With PBEsol, we obtain for the band of the rock of CH3 bonded to Al (the higher in wavenumber of 2 such; one mode per cell) at the reacting site after the step AlMe2* → AlMe* + Me* (earlier: AlMe3 monomer dissociates at its bond to Me) on bare amorphous InGaZnO$_4$ (cell area 1.2 nm²) (remark: not checked against measurements; one small patch, and a learned potential made the glass; the product may have lower forms; rough, from few k-points) an in-plane IR intensity per cell (x + y) of 19 km/mol. Calculations on a wurtzite-type ZnO(0001) capacitor with V-terminated VN(111) electrodes at zero bias (8 cation planes thick, rock-salt VN strained to fit the film, single domain, at the interface that the polarization points away from) with r²SCAN+rVV10 (remark: not checked against measurements; an electrode reconstructed; an interface reacted) yield an areal number density of film O to electrode V contacts of 33.3 per nm², a minimum O(film)–V(electrode) interatomic distance d$_{min}$ of 1.99 Å, a mean interfacial bond length between film O and electrode V of 2.03 Å, an areal number density of film Zn to electrode V contacts of 22.2 per nm², a minimum Zn(film)–V(electrode) interatomic distance d$_{min}$ of 2.62 Å and a mean interfacial bond length between film Zn and electrode V of 2.94 Å. With r²SCAN, we obtain for an In atom (bonded to 5 O at 2.07 to 2.26 Å) in amorphous In-Ga oxide (In:Ga = 1:5) (defect-free, quenched sample 8) (remark: such values missed their lab check, which had only other elements; a learned potential made the glass) a ¹¹⁵In quadrupole coupling C_Q (eQV_zz/h) of 197 MHz and a η (EFG) of 0.58. Calculations on an O atom (bonded to 3 In at 2.10 to 2.16 Å) in amorphous In-Ga oxide (In:Ga = 3:1) (defect-free, quenched sample 6) with HSE06 on r²SCAN geometries (remark: such values missed their lab check; a learned potential made the glass) yield a nuclear quadrupole coupling constant C_Q of ¹⁷O of 4.12 MHz. Calculations on Cl replacing Si at the coincidence-lattice interface between Ti(0001) and Si-terminated CoSi$_2$(111) (most open Si site, substitutional, solute density 1 per 0.86 nm², matching ratio 7:12 surface cells, θ = 10.9°, Ti strain of -2.2% and -2.2%) with r²SCAN (remark: not checked against measurements; an idealized interface, with no sites tried inside the Ti; the partner has distorted; the host has moments that may be an artifact; the interface was relaxed in a higher electronic state) yield an E$_{seg}$ relative to a substitutional site in bulk CoSi$_2$ (negative if bound) of 0.20 eV. With r²SCAN, we obtain for Li hopping between interstitial positions in dimolybdenum nitride (I4$_1$/amd) (remark: not checked against measurements; the host's order may not be its lowest; the perfect host can distort, which makes this less sure; the ideal crystal is unstable in this method) an activation energy for migration in three dimensions of 0.31 eV and a highest saddle-point energy along the Li diffusion path relative to bulk Li of 3.44 eV. With HSE06 ΔSCF, we obtain for an O atom (bonded to 1 H at 0.97 Å and 3 Hf at 2.15 to 2.35 Å; bonded to the added H; 4.4 Å into the amorphous Hf0.5Zr0.5O2 from the interface) at interstitial H (charge +1; 4.6 Å into the amorphous Hf0.5Zr0.5O2 from the interface) in a stack of amorphous Hf0.5Zr0.5O2 on amorphous SiO2 (remark: atoms' shifts narrowly missed their lab check; one small model of the interface) an O 1s XPS peak shift toward higher binding energy from the average position inside the amorphous Hf$_{0.5}$Zr$_{0.5}$O$_2$ before the defect is introduced of 2.15 eV. With r²SCAN with HSE06 band edges, we obtain for an Au substitutional on Te in alpha-tellurium(IV) oxide (remark: a further charge may be stable; the carriers may be the host's own; a charge may not be stable) a lowest stable net charge of -5 e. With r²SCAN, we obtain for Tl-doped Si$_3$Ge (P-4m2, 1.04% of Si sites substituted, 3.8×10²⁰ cm⁻³) (ordered-alloy crystal, periodically repeated neutral dopant, C2v site next to 2 Si and 2 Ge, fixed undoped r2SCAN cell, no spin–orbit coupling) (remark: not checked against measurements; another form is close in energy, and other methods may prefer it) a dopant-induced energy shift of the lowest-lying state split from the valence-band edge of -0.413 eV, a spectral weight carried by the lowest component of the split valence band maximum of 8 %, a change in energy with doping of the next-to-lowest level arising from valence band edge splitting of -0.320 eV, a spectral weight of the second-lowest VBM-derived level of 14 %, a shift of the third-lowest valence-band-edge sublevel upon doping of 0.124 eV and a spectral weight of the third-lowest level into which the valence band edge splits of 41 %. With r²SCAN+rVV10, we obtain for the removal of one surface atom as S2F(g) on monolayer MoS2, after adsorbing 5.7 F per nm² (1.40 nm² cell) (remark: not checked against measurements; a rebuilt layer, which a real surface needn't reach; an upper bound; its electronic state is in doubt) a ΔE$_{rem}$ (minimum over sites found, any ligands supplied by the surface) of 0.08 eV. Calculations on the reaction HfCl$_4$(gas) + 2 SiH$_4$(gas) ⟶ HfSi$_2$(solid) + 2 H$_2$(gas) + 4 HCl(gas) with optB88-vdW//rev-vdW-DF2 (remark: this method missed its lab check, putting depositions too far uphill) yield an electronic energy of reaction of 4.03 eV, a Gibbs reaction energy at 200 °C, all gases at 1 bar each of 2.35 eV, a Gibbs reaction energy at 300 °C, all gases at 1 bar each of 2.02 eV and a Gibbs reaction energy at 400 °C, all gases at 1 bar each of 1.68 eV. With r²SCAN, we obtain for an O atom (of a hydroxyl; neighbours Zn at 2.09 Å (which has 5 O), In at 2.21 Å (6 O), In at 2.39 Å (6 O); H at 0.972 Å; 0.97 Å from the defect) at interstitial H (charge -1; as a hydroxyl; nearest metals In at 2.5 Å, In at 2.6 Å, Zn at 2.6 Å, Zn at 2.7 Å and Zn at 2.7 Å) in amorphous In-Ga-Zn oxide (In:Ga:Zn = 3:1:2) (remark: such values missed their lab check; a learned potential made the glass; metals trap two of the electrons, and in HSE06 such forms are almost never as stable as charge +1; includes a lasting rearrangement of the glass) a nuclear quadrupole coupling constant C_Q of ¹⁷O of -5.56 MHz and a η (EFG) of 0.80. With r²SCAN ΔSCF on r²SCAN+rVV10 geometries, we obtain for a C atom (bonded to 2 F and 2 C; one of 4 alike) of intact adsorbed octafluorocyclobutane on bare TiSi$_2$ (001) substrate (C54 phase) (adsorbate coverage of 0.64 per nm²) (remark: its lab check passed, but had no case like this; the thin slab distorts; the surface is metastable, as it has a lower form; at best metastable, as a reacted form is lower) a C 1s binding energy (referenced to the Fermi level, calibrated to one measured line) of 290.91 eV. Calculations on the reaction Hf(cyclo[CCHCHCHCH])Cp(NH)Cl* → Hf(cyclo[CCHCHCHCH])CpCl* + NH* on Hf/N-terminated HfN(100) with RPBE//rev-vdW-DF2 yield a barrier height from the adsorbed reactant to the transition state of 1.89 eV. With HSE06, we obtain for interstitial Ag in HfZrO4 (P-1) (an ordered alloy) (remark: a further charge may be stable; a lower state may be missing; the carriers may be the host's own; a charge may not be stable; this method missed its lab check) a lowest stable net charge of -1 e. Calculations on grain-boundary diffusion of W in the bcc Mo Σ13 (510)[001] symmetric tilt boundary with r²SCAN (remark: this method missed its lab check) yield a vacancy-mediated migration barrier of substitutional W on Mo sites along [001], as an W–vacancy pair of 1.43 eV, a vacancy-mediated migration barrier of substitutional W on Mo sites along [1$\bar{5}$0], as an W–vacancy pair of 3.17 eV and a migration energy of the W interstitial or interstitialcy along [001] of 1.50 eV. With HISS, we obtain for a S substitutional on C paired with an interstitial H atom in 4H-carborundum (C(k) site, total magnetization 0 μ_B (q = +3) and 1 μ_B (q = +2)) (remark: a lower electronic state was found; it has rearranged away from the named sites; one charge is never the lowest (negative U); the pair isn't bound at some charges; one vibration describes it poorly; from an extrapolated curve; such barriers missed their lab check, and real ones can be far lower) a classical electron trapping barrier from configuration-coordinate potential energy curves, defect charge +3 before capture of 0.06 eV. Calculations on the recoil ejection of ZrBr3 from the surface of initially bare monoclinic ZrO2(-111), then modified (O replaced by 2 Br: 6.8 per nm²) (kick along the outward normal to the group ZrBr3 as a whole, which has 3 Zr-Br bonds to the surface and whose Zr lies 2.12 Å below the highest atom, 1.33 nm² cell at 0 K) with HSE06 on r²SCAN geometries (remark: not checked against measurements) yield an energy required to fully detach neutral ZrBr$_3$ without re-optimisation of either fragment of 4.36 eV. Calculations on one impact of a neutral 75 eV Ar atom on uncovered W(110) substrate (launched straight down at a 0 K slab, toward a spot 0.1 Å from the highest W atom, on a line 0.10 Å from a top W and 1.48 Å from another W 2.1 Å below the top, depths counted down from the highest host atom, negative values lying above it) with r²SCAN molecular dynamics (remark: one trajectory, not a mean) yield a kinetic energy of the substrate at t = 0.7 fs of 0.00 eV, a kinetic energy of the substrate at t = 4.1 fs of 0.00 eV, a kinetic energy of the substrate at t = 7.5 fs of 0.00 eV, a kinetic energy of the substrate at t = 10.9 fs of 0.00 eV, a kinetic energy of the substrate at t = 14.4 fs of 0.07 eV and a kinetic energy of the substrate at t = 18.5 fs of 9.33 eV. With ωB97X-D3(BJ), we obtain for the transition state for the gas-phase protolysis reaction WH(CH$_3$)$_5$ + H$_2$ → WH$_2$(CH$_3$)$_4$ + CH$_4$ (reaction path with 2S+1 = 1) an imaginary-mode wavenumber (magnitude) of 682 cm^-1, a bond length d_W–H of the additional bond between the two reacting species of 1.84 Å, a Mayer bond order of the additional W–H bond between the two reactants of 0.30 and a q$_{Hirshfeld}$ (first reactant fragment) of -0.07 e. Calculations on tetragonal P42/nmc HfO$_2$ in which N replaces 3.12% and H replaces 3.12% of the anions (variable-cell relaxation to zero stress, Hf$_{32}$O$_{60}$N$_2$H$_2$ supercell) with HSE06 (remark: not checked against measurements; the tetragonal cell is distorted, and is tetragonal only on average) yield a calculated VBM–CBM gap (counting any defect levels) of 5.39 eV. With transition-state theory on RPBE//r²SCAN+rVV10, we obtain for the reaction PH3(g) → PH2* + H* (dissociative adsorption; PH2 goes to the Ga atom and H to the P atom) at two bonded surface atoms (bare Ga and bare P) on bare GaAs(110) (1.35 nm² surface cell) (remark: r2SCAN+rVV10 missed its lab check on barriers) a lg(r/s⁻¹) per free surface site, gas → TS, 1 Torr, 400 °C of -4.7, a lg(r/s⁻¹) per free surface site, gas → TS, 1 Torr, 550 °C of -3.3 and a lg(r/s⁻¹) per free surface site, gas → TS, 1 Torr, 700 °C of -2.4. Calculations on the reaction Hacac* → acac* + H* on Co/Si-terminated CoSi2(110) (Hacac: acetylacetone (enol), acac: acetylacetonate) with r²SCAN+rVV10//rev-vdW-DF2 (remark: not checked against measurements) yield a ΔE$_{rxn}$ (species adsorbed separately) of -0.54 eV. Calculations on an O atom (neighbours Ga at 1.81 Å (which has 4 O), Ga at 1.85 Å (4 O), Ga at 2.17 Å (4 O); 2.59 Å from the defect) at an O vacancy with one H 2.6 Å away (charge -1; as H on metal; the missing O was bonded to 3 Ga; the metals nearest to the vacant site are Ga at 1.4 Å, Ga at 1.6 Å, Ga at 2.2 Å, Ga at 3.4 Å and Zn at 3.4 Å) in a-Ga-Zn-O (cation ratio Ga:Zn = 2:1) with HSE06 on r²SCAN geometries (remark: such values missed their lab check; a learned potential made the glass; metals trap two of the electrons) yield a nuclear quadrupole coupling constant C_Q of ¹⁷O of -5.79 MHz and a η (EFG) of 0.82. With HSE06 on r²SCAN geometries, we obtain for a Zn atom (bonded to 4 O at 1.96 to 2.03 Å) in a-Ga-Zn-O (cation ratio Ga:Zn = 1:5) (pristine structure from quench run 3) (remark: such values missed their lab check; a learned potential made the glass) a C_Q (e²qQ/h) of ⁶⁷Zn of -23.6 MHz. With rev-vdW-DF2, we obtain for CH$_2$CHCH$_2$(ads) → CH$_2$CHCH(ads) + H(ads) on RhSi(011) (MnP structure, b < a < c), Si termination, Si precoverage 10.1 nm⁻² (surface cell area 1.58 nm²) (remark: the surface itself rearranges; the search may have missed a lower arrangement of the layer) a breaking C-H bond distance at the TS of 2.01 Å, a magnitude of the imaginary vibrational wavenumber at the saddle point, slab kept rigid of 797 cm^-1, a Bader charge on the adsorbate in the transition state (net) of -2.45 e and a ZPE(TS) − ZPE(reactant state) of -0.20 eV. With r²SCAN ΔSCF on r²SCAN+rVV10 geometries, we obtain for an Al atom (bonded to 3 C, and to O of the surface) of intact adsorbed AlEt3 on bare monoclinic-phase HfO$_2$ (001) substrate (adsorbate coverage of 0.95 per nm²) (remark: not checked against measurements; the surface is metastable, as it has a lower form; at best metastable, as a reacted form is lower) a ΔE$_B$(Al 2p3/2) vs. gas-phase Al(C2H5)3 (Al bonded to 3 C) of -0.84 eV, an initial-state part of the Al 2p3/2 shift (relative to Al bonded to 3 C in gaseous AlEt3) of 0.44 eV and a final-state (screening) part of the Al 2p3/2 shift (relative to Al bonded to 3 C in gaseous AlEt3) of -1.28 eV. Calculations on silicon-doped Hf$_{0.75}$Zr$_{0.25}$O$_2$ in the polar Pca2_1 phase, Si on 6.25% of cation sites (zero stress, single Hf$_{23}$Zr$_7$Si$_2$O$_{64}$ SQS cell, homogeneous polarization switching with polar and spacer layers interchanged) with r²SCAN (remark: not checked against measurements) yield an energy barrier for polarization reversal of 22.3 meV per formula unit, an end-point energy difference of the switching path (final minus initial) at fixed dopant arrangement of -5.8 meV per formula unit and a P$_s$ = ΔP/2 along the c axis of 37.8 μC/cm². Calculations on interstitial N next to interstitial N in wurtzite GaN (P63mc) (charge 0, C1 symmetry, local vibrational mode: the 6th highest of 7 found about its light atoms, shared by the defect's N and N, in a phonon gap) with r²SCAN (remark: its lab check passed, but had no case like this) yield a harmonic wavenumber shift Δν for double ¹⁵N-for-¹⁴N substitution of the defect's two nitrogen atoms of -7.1 cm^-1. Calculations on one impact of a neutral 25 eV Ar atom on uncovered Cu(110) substrate (θ = 0° from the surface normal, impact parameter b = 1.25 Å (Cu, top layer) and 1.01 Å (Cu, depth 1.1 Å), T$_{slab}$ = 0 K, depth = 0 at the topmost host atom, negative above) with r²SCAN molecular dynamics (remark: one trajectory, not a mean) yield a potential energy gained by the system at time 174.7 fs of 10.99 eV. With r²SCAN, we obtain for an In atom (bonded to 6 O; 3.71 Å from the defect) at an O vacancy holding one H (charge +1; as H on metal; the missing O was bonded to 2 In and 2 Zn; nearest metals Zn at 1.7 Å, Zn at 1.8 Å, In at 2.5 Å, In at 2.7 Å and Zn at 3.6 Å) in amorphous In-Ga-Zn oxide (In:Ga:Zn = 3:1:1) (remark: such values missed their lab check, which had only other elements; a learned potential made the glass) a ¹¹⁵In quadrupole coupling C_Q (eQV_zz/h) of 171 MHz and a η (EFG) of 0.71. With optB88-vdW//rev-vdW-DF2, we obtain for CH3CH(CH3)NH2 adsorbed on Al/Cu-terminated θ-CuAl2(101) (remark: the same calculation in rev-vdW-DF2 missed its lab check on binding energies) a ΔG of adsorption at 200 °C and a pressure of 10 Pa, harmonic adsorbate model of 0.09 eV, a ΔG of adsorption at 300 °C and a pressure of 10 Pa, harmonic adsorbate model of 0.34 eV and a ΔG of adsorption at 400 °C and a pressure of 10 Pa, harmonic adsorbate model of 0.59 eV.